Within DD-PBE0, one Cl atom replacing one O atom in a-InGaZnO4 at a reduced density of 5.24 g/cm³ (O site, first shell in the undefected cell: 2 Zn at 2.02, 2.04 Å + 2 In at 2.22, 2.23 Å) (remark: a learned potential made the glass; not checked against measurements; one site in one model) is found to have a transition level below conduction band (+1/-1) of -0.15 eV.